Calculated properties

compound; space group; functional; result
Pd9Fe2Sc; P4/mmm, no. 123; r²SCAN; "site-resolved magnetic moment (Sc) -0.06 Bohr magnetons; site-resolved magnetic moment (Fe) 3.57 Bohr magnetons"
Ag5LaBa2Se6; C2/m, no. 12; r2SCAN+rVV10; "b-axis hole mass mh,b 0.42 m₀; hole mass along an axis tilted 4° from [10−1] 1.5 m₀; hole mass along an axis tilted 9° from [101] 2.3 m₀"
K3Y2RhO6; C2/m; r²SCAN; theoretical smallest direct gap 2.27 eV
Au6SiBi2; Fm-3m; r²SCAN; "bare Drude plasma energy 6.97 eV; lowest-energy plasmon 11.53 eV; localised surface plasmon Q factor (−ε1/ε2) for 633 nm light 0.46; fraction of incident sunlight absorbed by an opaque specimen 28 %; visible light transmission (VLT) through a 10 nm film 19 %; mean imaginary dielectric constant ε₂ due to interband transitions at wavelengths of 800 to 2500 nm 31"
Ca4Sb2N; I4/mmm, no. 139; r2SCAN+rVV10; "400–700 nm absorption cross section per volume of a sphere in water in the small-particle limit 1.8 μm²/μm³; 700–1350 nm absorption cross section per volume of a sphere in water in the small-particle limit 19 μm²/μm³"
K3Al2H9; P63/mmc; r²SCAN; "K 3p orbital occupancy per atom 6.0; occupied K 3p band center relative to the valence band maximum -13.05 eV; Al 3p orbital occupancy per atom 2.1; occupied Al 3p band center relative to the valence band maximum -2.84 eV; H 1s orbital occupancy per atom 1.3; occupied H 1s band center relative to the valence band maximum -2.06 eV"
FeVB4; P6/mmm, no. 191; r²SCAN; "smallest boron–boron separation d_min 1.72 angstrom; shortest Fe–B distance 2.27 angstrom; shortest V–B distance 2.29 angstrom"
Pd8AgSi2; Immm; r²SCAN; resistivity–mean free path product along the worst axis 16.8 ×10⁻¹⁶ Ω m²
CeZr2MoO8; Cmmm; r2SCAN+U; E_form -3.3 eV/atom
InPdNi2Sc4; R-3m, no. 166; r²SCAN; density of states at the Fermi energy 0.55 per eV per atom
LaTiO2N; Imma; r²SCAN; "main component Vzz of the EFG tensor at N -1.75 ×10²¹ V/m²; EFG asymmetry (N) 0.85; N NQCC (absolute value) 0.863 MHz; highest ν_NQR(N) 0.832 MHz"
Y2CuSn6; Cmmm; r²SCAN; "Y 4d orbital occupancy per atom 2.2; barycentre of the filled part of the Y 4d band referenced to the Fermi energy -2.27 eV; Cu 3d orbital occupancy per atom 9.7; barycentre of the filled part of the Cu 3d band referenced to the Fermi energy -3.78 eV; Sn 5s orbital occupancy per atom 1.5; barycentre of the filled part of the Sn 5s band referenced to the Fermi energy -7.32 eV"
BaCaCu2P2; P-3m1; r²SCAN; "Ba 5p orbital occupancy per atom 6.0; barycentre of the filled part of the Ba 5p band referenced to the Fermi energy -13.95 eV; Cu 3d orbital occupancy per atom 9.8; barycentre of the filled part of the Cu 3d band referenced to the Fermi energy -3.31 eV; P 3p orbital occupancy per atom 4.7; barycentre of the filled part of the P 3p band referenced to the Fermi energy -3.10 eV"
Ag2Se2O7; P-1, no. 2; r2SCAN + spin-orbit coupling; "valence-band spin splitting 0.00 meV; linear-in-k valence-band spin-splitting parameter 0.00 eV Å; conduction-band spin splitting 0.00 meV; conduction band spin splitting parameter αc 0.00 eV Å"
Y3Si2S8At; C2/c, no. 15; r²SCAN; "energy above the hull (EAH) 26 meV/atom; density ρ 4.10 g/cc; SOC-corrected formation energy -1.573 eV/atom"
VO2(M1); P21/c, no. 14; r2SCAN+U; "valence-band hole effective mass at an angle of 32° to the reciprocal axis a* 1.6 m₀; hole effective mass at 32 degrees from the crystallographic c direction 4.8 m₀; b-axis hole mass mh,b 6.7 m₀"
Ga2PdLu; Cmcm, no. 63; r²SCAN; "average Bader volume per Lu atom 14.9 Å3; average Bader volume per Pd atom 21.0 Å3; average Bader volume per Ga atom 17.3 Å3"
Sc3MnN4; Cmmm, no. 65; r²SCAN; "average Bader volume per Mn atom 8.8 Å3; average Bader volume per Sc atom 8.5 Å3; average Bader volume per N atom 13.2 Å3"
KN2H6Cl; C2/c, no. 15; r2SCAN+rVV10; E_form -0.7 eV/atom
RbLa9Ir4O24; I4/m; r²SCAN; "mean atoms-in-molecules (AIM) charge on Rb 0.86 e; mean atoms-in-molecules (AIM) charge on La 2.17 e; mean atoms-in-molecules (AIM) charge on Ir 1.96 e; mean atoms-in-molecules (AIM) charge on O -1.18 e"
V2SrF6; P-31m, no. 162; r2SCAN+U shifted to the HSE06 gap; "energy at which direct absorption first reaches 1 per micrometre 5.15 eV; theoretical onset energy in excess of the band gap Eg 1.53 eV; energy at which direct absorption first reaches 10 per micrometre 5.88 eV; direct absorption coefficient at 589 nm 0.00 per μm; theoretical maximum power conversion efficiency of a 0.5 μm thick solar cell from direct absorption 0.0 %"
Rb6IBr2Cl3; C2/m; HSE; "theoretical smallest direct gap 5.01 eV; theoretical band gap with SOC 4.80 eV; theoretical minimum direct band gap with spin-orbit coupling 4.80 eV"
AlGa2Pt; Cmcm, no. 63; r²SCAN; "400–700 nm absorption cross section per volume of a sphere in water in the small-particle limit 10 μm²/μm³; 700–1350 nm absorption cross section per volume of a sphere in water in the small-particle limit 4.5 μm²/μm³"
ZnMg5Ca6; Cmmm, no. 65; r²SCAN; "dip position in the reflection spectrum 630 nm; reflectance at the dip minimum 58 %"